{"compound": "O vacancy near the interface of SiO2 on Si3N4 (model 2)", "system": "z = 3.2 Å into a-SiO₂ (z = 0 at interface 1), bonding neighbors: 2 Si", "method": "TASK", "remark": "one site in one model; one charge is only metastable; the same calculation in HSE06 missed its lab check", "transition level above valence band of amorphous Si3N4 (+2/0) [eV]": -0.46, "transition level above valence band of amorphous Si3N4 (+1/0) [eV]": -1.15}
{"compound": "diamond cubic Si", "system": "substitutional strontium (SrSi), +1 charge state, spin 1/2, Sr relaxed off-center", "method": "r2SCAN", "remark": "rough, as its spin state depends on the k-points", "distance from Sr to Si (the 2 nearest Si among the neighbors of Sr and of its starting site) [Å]": 2.90, "distance from Sr to Si (the 3rd to 4th nearest Si among the neighbors of Sr and of its starting site) [Å]": 3.07}
{"compound": "the reaction Si3H8* → SiH3SiH2SiH2* + H* on Ni/Si-terminated NiSi(111) precovered with 1.3 iPr-amd per nm²", "system": "1.54 nm² cell, iPr-amd: N,N'-diisopropylacetamidinate", "method": "rev-vdW-DF2", "remark": "this method missed its lab check on clean surfaces' barriers; getting through the layer probably has a higher barrier", "reverse activation barrier from the separately adsorbed products [eV]": 1.27, "energy of the transition state relative to the gas-phase reactant [eV]": -0.43}
{"compound": "monoclinic HfO2", "space_group": "P21/c", "system": "Sr on Hf's site next to interstitial H, charge 0, spin 1/2, about C1 symmetry, nucleus: O with 1 O at 2.08 Å and 4 Hf at 2.18 to 2.44 Å, 2.08 Å from the atom with the most spin", "method": "HSE06", "remark": "this charge is never the stable one", "isotropic ¹⁷O hyperfine coupling a [MHz]": -81.6, "axial ¹⁷O hyperfine coupling b (A∥ = a + 2b) [MHz]": -67.0, "quadrupole coupling eQVzz/h of ¹⁷O [MHz]": -6.32, "field-gradient asymmetry η": 0.05, "net spin on the atom (in its Voronoi cell) [electrons]": 0.409, "net s spin on the atom (in its PAW sphere) [electrons]": 0.013}